Simulation summary

- MoAl2 in P4/mmm, -1.5% biaxial strain in the (001) plane: PET-OMat-S (machine-learned potential) energy relative to the unstrained cell 4.145 meV/atom, mean in-plane stress, positive in tension -2.155 GPa
- ordered W0.5Mo0.5N in Imm2, -1% strain applied along the [100] axis: SevenNet-l3i5 (machine-learned potential) volume 10.2 Å³/atom